Calculated properties

MgInF5 (C2/c, monoclinic), neutral magnesium interstitial, 28-atom cell; r2SCAN; max. displacement of host atoms 1.710 Å
In2Al4P5Sb (P3m1, trigonal), neutral indium interstitial, 36-atom cell; r2SCAN; max. displacement of host atoms 0.242 Å